DFT results

reaction in water in which HO$_2$⁻ oxidizes the Ge-H bond of GeH(SiH$_3$)(OH)-H (a molecular model of SiGe), 3 further explicit waters, etchant at 1 mol/L, multistep oxidation | ωB97M-V/SMD//B3LYP-D4 (remark: this method missed its lab check; probably too high, as this functional overestimates saddles with a long O-O bond) | electronic energy of the second transition state relative to the separated reactants (H-O forms, Ge-H breaks and O-O breaks): 62.3 kJ/mol
Si–C bond cleavage in Si(OH)$_2$F-CH$_2$SiH$_3$ (SiC or SiCO cluster model) via acid hydrolysis with H$_3$O⁺ in water, 3 further explicit waters, etchant at 1 mol/L, direct path with no adduct | ωB97M-V/SMD//B3LYP-D4 (remark: this method missed its lab check; no saddle was found, so a constrained structure stands in for it; probably too high, as the hydronium must stay beside the bond) | electronic energy of the second transition state relative to the separated reactants (Si-O forms, Si-C breaks and H transfer): 111.9 kJ/mol
wet-etch step in which aqueous OH⁻ breaks the Ge-S bond of the GeS$_2$ cluster model GeH$_2$(OH)-SGeH$_3$, 3 further explicit waters, etchant at 1 mol/L, associative path | ωB97M-V/SMD//B3LYP-D4 (remark: this method missed its lab check; no saddle was found, so a constrained structure stands in for it) | ΔE(TS2, Ge–S cleavage) relative to separated reactants: -31.0 kJ mol⁻¹
Nb–O bond cleavage in NbO(OH)2-ONbO(OH)2 (a cluster model of Nb2O5) by HF in aqueous solution, 3 additional explicit H₂O, etchant at 1 mol L⁻¹, path starting with binding of the new group at the metal center | ωB97M-V/SMD//B3LYP-D4 (remark: this method missed its lab check; no saddle was found, so a constrained structure stands in for it; includes the metal's uptake of water; the metal may hold too few waters; forms with a further bridge, which can be much lower, were left out) | ΔE(TS2, Nb–O cleavage) relative to separated reactants: -84.5 kJ mol⁻¹